{"compound": "LiMoOsAl", "space_group": "F-43m", "system": "(110) surface, 10.6 Å film", "method": "HSE06", "work function [eV]": 4.1}
{"compound": "magnesium copper antimonide MgCuSb", "space_group": "P6₃mc", "system": "(101̄0) face, 15.0 Å thick film", "method": "PBEsol", "work function [eV]": 4.4}
{"compound": "intermetallic CaPdIn₂", "system": "thin film exposing the (001) face, thickness ≈ 8 Å", "method": "vdW-DF-cx", "work function [eV]": 3.9}
{"compound": "Mo₂Nb₂CN₃ (110)", "space_group": "P2/m", "system": "12.7 Å thick film", "method": "HSEsol", "work function [eV]": 3.7}
{"compound": "intermetallic FePt₄Pd (101)", "space_group": "P4/mmm", "system": "10.6 Å thick film", "method": "HSE06", "remark": "doubtful", "work function [eV]": 5.0}
{"compound": "Mo₂S₂SeTe", "system": "As_S defect (site 2 of 2) in a sheet, 25% As-doped", "method": "r²SCAN+rVV10", "remark": "doubtful", "work function [eV]": 5.3}
{"compound": "potassium nickel oxide K₃NiO₂", "space_group": "P4₂/mnm", "system": "(100) face, 9.0 Å thick film", "method": "PBEsol", "work function [eV]": 2.0}
{"compound": "intermetallic LaScPd₂ (110)", "space_group": "P4/mmm", "system": "11.9 Å thick film", "method": "HSE06", "work function [eV]": 2.9}